Computed values

tungsten-doped rutile GeO2 (P42/mnm), 2.08% Ge-site substitution, 7.5×10²⁰ cm⁻³ (q = 0 dopants in a periodic supercell, undoped-host r2SCAN lattice parameters, site symmetry D2h, scalar-relativistic) was studied in TASK on r²SCAN geometries (remark: not checked against measurements; another form is close in energy, and other methods may prefer it), where its second-lowest minority-spin W d conduction-band level, mean energy above the VBM equals 5.55 eV, its energy of the bottom of the second-lowest minority-spin tungsten d level in the conduction band above the valence-band maximum equals 5.43 eV, its upper edge of the second-lowest spin-minority W d level lying in the CB, above E_VBM equals 5.80 eV, its filling of the second-lowest minority-spin W d level in the conduction band equals 0.0 % and its W site share of the second-lowest spin-minority W d resonance in the conduction band equals 64 %.
Within HSE06 on r²SCAN geometries, MgZnO2 (Pmc21) with W on 6.25% of the Mg sites (1.3×10²¹ cm⁻³) (ordered alloy, periodic array of neutral dopants, at the undoped r2SCAN lattice, site symmetry m, no spin-orbit coupling) (remark: not checked against measurements; another form is close in energy, and other methods may prefer it) is found to have a second-lowest minority-spin W d conduction-band level, mean energy above the VBM of 6.60 eV, an energy of the bottom of the second-lowest minority-spin tungsten d level in the conduction band above the valence-band maximum of 6.25 eV, an upper edge of the second-lowest spin-minority W d level lying in the CB, above E_VBM of 7.08 eV, a filling of the second-lowest minority-spin W d level in the conduction band of 0.0 % and a W site share of the second-lowest spin-minority W d resonance in the conduction band of 52 %.
Within r2SCAN meta-GGA, rutile GeO2:W (P42/mnm) with W_Ge on 4.17% of Ge sites, 1.5×10²¹ cm⁻³ (q = 0 dopants in a periodic supercell, undoped-host r2SCAN lattice parameters, site symmetry D2h, scalar-relativistic) (remark: not checked against measurements; another form is close in energy, and other methods may prefer it; dopant states pin the Fermi level, so the carrier count is an estimate) is found to have a second-lowest minority-spin W d conduction-band level, mean energy above the VBM of 4.53 eV, an energy of the bottom of the second-lowest minority-spin tungsten d level in the conduction band above the valence-band maximum of 4.37 eV, an upper edge of the second-lowest spin-minority W d level lying in the CB, above E_VBM of 4.76 eV, a filling of the second-lowest minority-spin W d level in the conduction band of 0.0 % and a W site share of the second-lowest spin-minority W d resonance in the conduction band of 66 %.